Simulation summary

When the abstraction IrH(CO)$_4$(g) + NH$_2$(g) → Ir(CO)$_4$(g) + NH$_3$(g) is calculated with ωB97X-D3(BJ), the Hirshfeld atomic charge of iridium in product 1 is -0.04 e, the length of the new nitrogen–hydrogen bond in the second reaction product is 1.01 Å, the BO_Mayer(N–H) of the new bond in product 2 is 1.00 and the Hirshfeld charge at the N center of the second product is -0.33 e.
We ran ωB97X-D3(BJ) on the gas-phase abstraction by CH$_3$ from the iridium dicarbonyl Ir(EtCp)(CO)2, yielding Ir(cyclo[C(CHCH$_3$)CHCHCHCH])(CO)$_2$ and CH$_4$ and found that its Hirshfeld atomic charge of iridium in product 1 is 0.05 e, its length of the new carbon–hydrogen bond in the second reaction product is 1.10 Å, its BO_Mayer(C–H) of the new bond in product 2 is 1.00 and its Hirshfeld charge at the C center of the second product is -0.17 e.
We ran ωB97X-D3(BJ) on the gas-phase abstraction Ir(EtCp)(CO)2 + Cl → Ir(cyclo[C(CHCH3)CHCHCHCH])(CO)2 + HCl and found that its Hirshfeld atomic charge of iridium in product 1 is 0.05 e, its length of the new chlorine–hydrogen bond in the second reaction product is 1.28 Å, its BO_Mayer(Cl–H) of the new bond in product 2 is 0.99 and its Hirshfeld charge at the Cl center of the second product is -0.13 e.